Simulation summary

compound; system; method; remark; result
Si vacancy near the interface of pseudomorphic Si0.5Ge0.5 on Si(001); 2.0 Å deep on the Si side of interface 1, 4 Si bonds at the site; HSE06; "one site in one model; a metastable level; a nearby site is lower; a lower state of another sort isn't counted; this method missed its lab check"; "transition level above valence band of Si0.5Ge0.5 (0/-1) 0.22 eV; transition level below conduction band of Si0.5Ge0.5 (0/-1) 0.51 eV; transition level above valence band of Si (0/-1) 0.73 eV; transition level below conduction band of Si (0/-1) 0.39 eV; transition level above valence band of Si0.5Ge0.5 (-1/-2) 0.19 eV; transition level below conduction band of Si0.5Ge0.5 (-1/-2) 0.54 eV"
near-interface V_O, SiO2 on Si-strained Si0.5Ge0.5(001); d = 4.5 Å from interface 2 into a-SiO2, local coordination 2 × Si; HISS; "one site in one model; one charge is only metastable; not converged with the cell's size; the same calculation in HSE06 missed its lab check"; "transition level above valence band of Si0.5Ge0.5 (+2/+1) -0.33 eV; transition level above valence band of Si0.5Ge0.5 (+2/0) -1.26 eV"
H interstitial near the interface between HfO2/SiO2 and Si0.5Ge0.5(001) strained to Si; 0.3 Å into the Si0.5Ge0.5 from interface 1, the upper (001) face of Si0.5Ge0.5 against SiO2, bonded to 1 Ge + 1 Si at charge +1, bonded to 1 Si at charge -1; r2SCAN; "one site in one model; a metastable level in HSE06; a lower state of another sort isn't counted; the same calculation in HSE06 missed its lab check"; "transition level above valence band of Si0.5Ge0.5 (+1/0) 0.18 eV; transition level above valence band of Si0.5Ge0.5 (0/-1) 0.02 eV"